We ran r2SCAN+D4 on a neutral F vacancy in CuF3 (space group Im-3) (32-atom cell, F-rich) and found that its ΔE_f is 1.6 eV. We ran DFT (LDA) on SrNb2O6 (space group #162) and found that its enthalpy of formation is -3.2 eV per atom. We ran DFT-r2SCAN on MnP-type PtSi and found that its DOS within ~0.4 eV of E_F is 0.228 states/eV per atom. We ran DFT-r2SCAN on the (100) surface of Pd7Au5 (space group C2/m) (19.2 Å film) and found that its DOS within ~0.2 eV of E_F is 1.181 states/eV per atom. We ran HSE06+D3(BJ) on a sheet of Co2AsTe2 (space group #194) (number of layers: 4) and found that its computed VBM–CBM gap is 0.0 eV. When Ga replacing Cu (Ga(Cu)) (site 1 of 2) in γ′-Cu3Al (on 1 of 24 sublattice sites) is calculated with PET-OMat-S (machine-learned potential), the ΔE_sub is 0.1 eV. When the (110) surface of La2Rh2Au (space group #65) (d_slab = 3.8 Å) is calculated with DFT-HSE06 (remark: doubtful: it includes the strain energy of another functional's geometry), the surface energy γ is 1.0 J/m2. We ran DFT-r2SCAN on the (11-20) surface of Sn2AsTe (space group #160) (d_slab = 4.1 Å) and found that its DOS within ~0.2 eV of E_F is 0.284 states/eV per atom.